Computed values

| compound | space group | theory | shear modulus μ [GPa] | E-modulus [GPa] | Poisson ratio (ν) | D$_{calc}$ [g/cm3] | inverse volume compressibility [GPa] | elastic anisotropy index Aᵁ |
|---|---|---|---|---|---|---|---|---|
| C10H18N8NiO2 | P-1 | r2SCAN+rVV10 | 6.9 | 17.8 | 0.30 | 1.75 | 12.8 | 17 |
| orthorhombic C$_6$H$_{13}$ClN$_2$ | Cmc2$_1$ | r2SCAN+rVV10 | 6.5 | 16.9 | 0.30 | 1.41 | 13.2 | 0.82 |
| β-Zr$_2$O(PO$_4$)$_2$ | - | r²SCAN | 65.7 | 173 | 0.32 | 3.73 | 159 | 0.74 |
| B4TeO8 | C2/c | r²SCAN | 110 | 260 | 0.19 | 4.41 | 135 | 0.35 |
| orthorhombic MgNiSnO$_4$ | Imma | r2SCAN+U | 69.2 | 181 | 0.31 | 5.49 | 158 | 0.60 |
| C10H10ClNO | P21 | r2SCAN+rVV10 | 3.5 | 9.8 | 0.38 | 1.46 | 13.3 | 11 |
| tetragonal MoRh$_3$Zn$_2$ | P4/mmm | r²SCAN | 94.9 | 249 | 0.31 | 10.8 | 221 | 1.3 |
| cubic Cr$_2$CoGe | F$\bar{4}$3m | r²SCAN | 60.1 | 156 | 0.30 | 7.76 | 131 | 2.5 |